First-principles data

## Pca2_1 HfO₂ (001) slab in vacuum (3 cation layers), polar axis c, with 1 × (F⁻ added on the positive face and O replaced by F on the negative face) per 26 Å² cell
r2SCAN+rVV10 results
remark: not checked against measurements; the bare film is only metastable
energy change from the bare film (per pair of charges put on the faces, taking up HF and giving off H2O, negative if favorable): -4.381 eV
change in ionisation energy from the bare film (from the bulk band edge, mean of both faces): -0.08 eV

## monoclinic zirconia, C_O–Ge_Zr pair, charge +1, spin 1/2, on the O site with 4 Zr at a mean 2.21 Å, about C1 symmetry, nucleus: Ge with 3 O at 1.78 to 1.81 Å and 1 C at 1.90 Å, part of the defect, 1.9 Å from the atom with the most spin
DD-PBE0 on HSE06 geometries results
remark: this charge is never the stable one
quadrupole coupling eQVzz/h of ⁷³Ge: 78.8 MHz
net spin on the atom (in its Voronoi cell): 0.012 electrons

## single Co adatom on uncoated TaC(100)
transition-state theory on RPBE with r2SCAN+rVV10's prefactor results
remark: the same calculation in r2SCAN+rVV10 missed its lab check on barriers; functionals disagree on its spin
rate per path of hopping in the easiest direction (25 °C): 4.9e+09 s⁻¹
rate per path of hopping in the easiest direction (100 °C): 1.4e+10 s⁻¹

## oxygen interstitial (O_i) in amorphous Ga-Zn oxide with Ga:Zn = 1:1
DD-PBE0 results
remark: a learned potential made the glass; not checked against measurements; it may sooner change its charge at most sites; a lower hop is often missed
standard deviation over sites of the lowest single-hop barrier (charge 0, the O-O bond passes to another pair of O): 0.19 eV